At the ωB97M-V//ωB97X-D3(BJ) level, the removal of one bromine atom from an isolated CCl2Br2 molecule to leave CCl2Br (remark: not checked against measurements) shows a bond dissociation energy at 0 K of 2.20 eV.

According to B2GP-PLYP-D3(BJ)//ωB97X-D3(BJ), ion-pair production in the gas phase (e + SiF3I → SiF3⁺ + I⁻ + e) (remark: not checked against measurements) has a 0 K thermochemical limit for the reaction of 9.53 eV.

According to B2GP-PLYP-D3(BJ)//ωB97X-D3(BJ), gaseous Ru(OMe)3 (name: trimethoxoruthenium) has an electronic energy difference E(quartet) − E(doublet) of 0.48 eV.

According to DFT (r2SCAN), Mg on Cu's site in CuAl2 [I4/mcm] has an Ω_rel (supercell size: 192 sites) of 13.1 Å3, a nearest defect atom–Cu distance of 2.41 Å and a Bader charge on the Mg point-defect atom of 1.51 e.

At the LAK on r2SCAN geometries level, the P63mc phase of ZnO incorporating 1.2×10²¹ Sc atoms per cm³ in place of 2.78% of its Zn atoms (periodic dopants in charge state q = 0, undoped lattice parameters from r2SCAN, w/o SOC) (remark: not checked against measurements) shows a folding-corrected band slope dE/dk at the Fermi surface relative to the undoped band's of 0.99, a Bloch spectral weight of the unfolded band at the Fermi level E_F of 98 %, a Sc character of the band at the Fermi surface of 1.1 % and a replaced-atom character of the undoped band at the Fermi surface of 1.2 %.

According to LAK on r2SCAN geometries, Si3Ge (P-4m2) with P on 2.08% of the Ge sites (2.5×10²⁰ cm⁻³) (ordered alloy, periodic array of neutral dopants, at the undoped r2SCAN lattice, no spin-orbit coupling) (remark: not checked against measurements; the sampled k-points may miss some valleys) has a Fermi level position above the CBM (pristine host, same electron density, compensating jellium) of 0.225 eV.

According to DFT (r2SCAN), an O atom (bonded to 1 In, 2 Ga and 1 Zn; 2.83 Å from the defect) at interstitial H (charge -1; as H on metal; nearest metals Ga at 1.6 Å, Zn at 2.0 Å, Zn at 2.1 Å, Zn at 3.2 Å and Zn at 3.3 Å) in amorphous multicomponent oxide with In, Ga and Zn cations in a mole ratio of 1:3:6 (remark: not checked against measurements; a learned potential made the glass; usually not the lowest form at this charge; without the cell's charged background, about 0.2 eV higher per unit of positive charge; with the core hole its sign may differ) has an initial-state O 1s core-level binding energy shift relative to the O average in the defect-free film of 0.54 eV and an initial-state ΔBE(O 1s) vs. the same atom without the defect of -0.09 eV.

At the HSE06 on r2SCAN geometries level, an O atom (bonded to 2 Ga and 1 Zn; 2.84 Å from the defect) at an O vacancy holding one H (charge +1; as H on metal; the missing O was bonded to 2 Ga and 2 Zn; nearest metals Zn at 1.8 Å, Zn at 2.0 Å, Ga at 2.5 Å, Zn at 3.0 Å and Ga at 3.0 Å) in non-crystalline Ga-Zn oxide of metal composition Ga:Zn = 1:1 (remark: such values missed their lab check; a learned potential made the glass) shows a ¹⁷O C_Q of 4.83 MHz.

According to PBE0-D3(BJ)//ωB97X-D3(BJ), the gas-phase abstraction Si(CH3)3(N(CH3)2) + OH → Si(CH3)3(N(CH2)(CH3)) + H2O has a reaction enthalpy ΔH_r (298 K) of -113.5 kJ mol⁻¹.

According to PBEsol + Boltzmann transport with a constant mean free path, SrRh6As4 [P-6m2] (r2SCAN structure) (remark: not checked against measurements) has a transverse orbital magnetoresistance ratio averaged over three axes for field times mean free path of 100 T nm of 1.3 %, a transverse orbital magnetoresistance ratio averaged over three axes for field times mean free path of 1000 T nm of 39 %, an orbital Δρ/ρ (B ∥ I, three-axis average, Bℓ = 100 T nm) of 0.70 % and an orbital Δρ/ρ (B ∥ I, three-axis average, Bℓ = 1000 T nm) of 15 %.

At the RPBE//rev-vdW-DF2 level, the reaction SiH2OC(CH3)(CHC(CH3)(O))* → SiHOC(CH3)(CHC(CH3)(O))* + H* on Ni/Si-terminated NiSi(010) (axes b < a < c) (remark: not checked against measurements) shows an energy change of the surface reaction, each species adsorbed on its own of -0.14 eV.

At the r2SCAN-D4//PBE0-D3(BJ) level, the gas-phase reaction SiPhF3 → SiF3 + Ph (remark: not checked against measurements) shows a bond dissociation enthalpy, ΔH_298 of 424.5 kJ mol⁻¹.

According to r2SCAN on r2SCAN+rVV10 geometries, a surface O atom (bonded to 3 Ru, and to Ru of the adsorbate; 0.2 Å above the adsorbate-free surface's top heavy atom) beside the adsorbed product of the step RuCp2 → Ru(C5H5)* + C5H5* on Ru(0001) surface with a 1/4 ML p(2×2) oxygen adlayer in hcp hollow sites (θ = 0.99 nm⁻²) (remark: the product may have lower forms) has a Bader charge on O in the ground state of -0.90 e and a Bader atomic charge q(O) in the core-hole final state, hole charge counted of -0.67 e.

According to PBEsol ΔSCF on r2SCAN geometries, oxygen-site sulfur adjacent to silicon-site carbon in quartz (SiO2) [P3221] (charge 0, atom: S with 1 C at 1.86 Å and 1 Si at 2.09 Å, part of the defect) (remark: such values missed their lab check, which had only other elements) has a S 2p core-level binding energy shift relative to substitutional S on the O site in charge state 0 of 0.14 eV.

At the transition-state theory on rev-vdW-DF2//r2SCAN+rVV10 level, the reaction Si-H* + Si2H6 → Si-SiH3* + SiH4 on H-passivated Si(110) with a single H bonded to every outermost Si atom (10 Pa gas pressure, 1.25 nm² cell) (remark: this method missed its lab check on sticking probabilities) shows an E_a(from adsorbed state, 250 °C) in the Arrhenius rate law of 2.26 eV, a log10 of the surface reaction rate constant relative to the adsorbed state, k in s⁻¹, T = 250 °C of -10.5, a log10 of the rate constant of the reverse reaction in s⁻¹ at 250 °C of -12.8 and a log10 of the reaction probability at 250 °C of -23.9.

According to transition-state theory on optB88-vdW//r2SCAN+rVV10, the reaction O-H* + SiMe2(NMe2)2 → O-SiMe2(NMe2)* + HNMe2 (SiMe2(NMe2)2 = bis(dimethylamino)dimethylsilane) on Cu2O(100) with 5.6 bridging OH/nm² (model of native copper oxide) (10 Pa gas pressure, 1.43 nm² cell) (remark: r2SCAN+rVV10 missed its lab check on sticking probabilities) has a log10 of the net rate per site in s⁻¹ at 150 °C, ignoring competing reactions of -1.4, a log10 of the net rate per site in s⁻¹ at 250 °C, ignoring competing reactions of -1.7, a log10 of the net rate per site in s⁻¹ at 350 °C, ignoring competing reactions of -1.9 and a log10 of the net rate per site in s⁻¹ at 450 °C, ignoring competing reactions of -2.0.

According to DFT-PBEsol, Ruddlesden-Popper Sr3Ti2O7 ((001) film at -1% biaxial strain, space group I4/mmm, the ideal Ruddlesden-Popper cell's axes a ≤ b) (remark: the same calculation in PBEsol on the r2SCAN+rVV10 structure missed its lab check) has an electronic contribution to the permittivity along a of 5.56, a high-frequency relative permittivity ε_∞ in the b direction of 5.56 and an ε_∞ along c of 5.24.

At the PBEsol ΔSCF on r2SCAN+rVV10 geometries level, a Cl atom (bonded to Si, and to Zn of the surface) of intact adsorbed Si2Cl6 on amorphous InGaZnO4 surface at a coverage of 6.9 OH per nm² (θ = 0.86 nm⁻²) (remark: not checked against measurements; one small patch, and a learned potential made the glass; the surface is metastable, as it has a lower form; at best metastable, as a reacted form is lower; a bond of the surface opens) shows a ΔBE(Cl 2p3/2) vs. Cl bonded to Si in Si2Cl6(g) of -2.75 eV.

According to ωB97M-V/SMD//B3LYP-D4, the reaction Si(OH)3-OTi(OH)3 + H2O (aqueous Si–O cleavage, Ti silicate cluster model) (microsolvated by 3 additional waters, in pure water, associative channel) (remark: this method missed its lab check; the change with temperature is unreliable; the metal has fewer neighbors than in many solids, so may react far more easily than its film; the metal may hold too few waters; forms with a further bridge, which can be much lower, were left out) has a ΔG‡ at 80 °C (maximum rise in G from the reactants or any prior minimum) of 78.9 kJ mol⁻¹, a common logarithm of the transition-state theory (TST) rate per bond per second in pure water at 80 °C of 1.2, a ΔG‡ at 160 °C (maximum rise in G from the reactants or any prior minimum) of 95.4 kJ mol⁻¹ and a common logarithm of the transition-state theory (TST) rate per bond per second in pure water at 160 °C of 1.5.

According to HSE06-D3(BJ)//r2SCAN+rVV10, the reaction O-H* + Ru(PhEt)(Et-chd) → O-Ru(Et-chd)(PhEt·H)* (Ru(PhEt)(Et-chd) = (1-ethyl-1,4-cyclohexadiene)(ethylbenzene)ruthenium) on OH/NH-covered β-Si3N4(0001), with 6.0 OH nm⁻² and 6.0 NH nm⁻² (surface cell area 1.50 nm²) (remark: not checked against measurements; the slab has a lower form) has an energy change of reaction from isolated reactants to adsorbed products of -0.14 eV.

At the r2SCAN+rVV10 level, monoclinic (P21/c) ZrO2 (clamped to the polar phase's (111) plane at +1% biaxial strain, in its own lowest orientation) shows a V/N_cation of 33.49 Å3 and a mean in-plane stress (tensile positive) of -4.8 GPa.

According to harmonic transition-state theory on rev-vdW-DF2, the surface reaction Ti(CH3)Cl3* + AlH3* → Ti(CH3)Cl2* + AlH3Cl* on the Al-terminated γ-TiAl(110) surface (remark: this method missed its lab check on barriers) has a base-10 logarithm of the per-site forward rate constant in s⁻¹ at 200 °C and unit coverages of 0.8, a base-10 logarithm of the per-site forward rate constant in s⁻¹ at 300 °C and unit coverages of 3.0 and a base-10 logarithm of the per-site forward rate constant in s⁻¹ at 400 °C and unit coverages of 4.6.

At the HSE06 on r2SCAN geometries level, a Zn atom (neighbours O at 1.90, 1.94 and 2.04 Å; nearest metal Ga at 2.87 Å; 1.99 Å from the defect) at an O vacancy (charge +1; the missing O was bonded to 1 In, 1 Ga and 2 Zn; nearest metals Ga at 1.8 Å, Zn at 2.0 Å, In at 2.5 Å, Zn at 2.6 Å and Ga at 3.2 Å) in amorphous multicomponent oxide with In, Ga and Zn cations in a mole ratio of 1:1:4 (remark: not checked against measurements; a learned potential made the glass; the isotropic part lacks core polarization; this form is never the stable one in HSE06) shows a ⁶⁷Zn isotropic hyperfine parameter A_iso of 71.3 MHz, a principal ⁶⁷Zn hyperfine coupling constant of smallest magnitude of 62.4 MHz, an intermediate-magnitude principal component of the zinc-67 hyperfine interaction of 65.8 MHz and a largest-magnitude principal value of the ⁶⁷Zn hyperfine tensor of 85.5 MHz.

At the r2SCAN with HSE06 band edges level, Cu on Si's site in Si2ON2 [Cmc21] (remark: this method missed its lab check on levels) shows a no-phonon line energy for electron trapping by the defect in charge state -1 of 3.48 eV, a d_FC (electron capture, initial charge state -1) of 0.66 eV, a ⟨ħω⟩ (e⁻ capture, initial q = -1) of 105 meV, a Huang–Rhys factor (lower bound) for electron capture in the -1 charge state of 6.3, a configuration-coordinate crossing-point barrier for electron capture by the -1 charge state of 3.00 eV and an emission bandwidth at room temperature for electron capture by a center of charge -1 of 0.63 eV.

According to r2SCAN+rVV10, Ca-doped monoclinic ZrO2 (P21/c) with 3.12% of cation sites doped, charge-compensating O vacancies on 1.56% of O sites and uncompensated O vacancies on a further 3.12% (0 GPa, Zr31CaO61 quasirandom supercell, single configuration) (remark: not checked against measurements; only r2SCAN+rVV10 found the lowest electronic state) has a smallest of the three pseudocubic lattice parameters of 5.131 Å, an intermediate-length cell edge in the pseudocubic setting of 5.229 Å and a longest cell edge in the pseudocubic setting of 5.288 Å.

At the r2SCAN+rVV10 level, Cl/α-Al2O3(1-102) (bare surface) (θ = 0.82 nm⁻²) shows a slab deformation energy of 0.65 eV, an interaction energy between the distorted adsorbate and distorted surface of -2.18 eV, a nonlocal correlation contribution to the adsorption energy (dispersion) of -0.15 eV, a ZPE change on adsorption of 0.03 eV and a maximum harmonic frequency of the adsorbate of 211 1/cm.

According to optB88-vdW//rev-vdW-DF2, CH3CH2CH2CH2 on the Co/Si-terminated (100) surface of CoSi (remark: the same calculation in rev-vdW-DF2 missed its lab check) has a formation energy (reference species: CH4(g), H2(g)) of 1.67 eV.

According to B2GP-PLYP-D3(BJ)//ωB97X-D3(BJ), the gas-phase dissociative electron attachment e⁻ + AlCl2(OtBu) → AlCl(OtBu) + Cl⁻ (remark: not checked against measurements) has a 0 K thermochemical limit for the reaction of 1.47 eV.

At the DFT (r2SCAN) level, N_O point defect in a-HfO2 sandwiched by Pt(111) contacts (0.9 Å from the outermost atomic plane of the electrode at interface 1, coordinated by 2 Hf and 1 Pt, 9.9×10¹³ cm⁻²) (remark: one site in one model; the defect moves or rebonds away from this site) shows a defect-induced gain in Bader electrons of the electrode of -0.08, a N–Pt bond length, the shortest bond of the N atom of 1.96 Å and a nitrogen Bader charge of -0.93 e.

At the DFT (r2SCAN) level, oxygen-site phosphorus in hafnon (HfSiO4) shows a shortest P–O bond length, q = +5 of 1.54 Å, a displacement of P from the lattice site in charge state +5 of 1.38 Å, a shortest P–O bond length, q = +3 of 1.67 Å, a displacement of P from the lattice site in charge state +3 of 1.25 Å, a shortest P–O bond length, q = +1 of 1.76 Å and a displacement of P from the lattice site in charge state +1 of 0.70 Å.

At the PBEsol on r2SCAN geometries level, In on Ni's site in NiAl [Pm-3m] (rich limits set by the pure elements or spontaneous vacancies, ignoring other compounds) (remark: not checked against measurements) shows a solution energy of In under Ni-rich conditions, relative to bulk In of 3.13 eV and a solution energy of In under Al-rich conditions, relative to bulk In of 2.01 eV.

According to r2SCAN+rVV10//rev-vdW-DF2, solid Mo(C5H4tBu)2Br2 (crystal of discrete molecules, P21212, 2 f.u. per primitive cell) (remark: the same calculation in rev-vdW-DF2 missed its lab check on differences between like compounds) has a sublimation energy at 0 K without ZPE of 162.2 kJ mol⁻¹ and a sublimation enthalpy ΔH_sub at 298 K of 157.6 kJ mol⁻¹.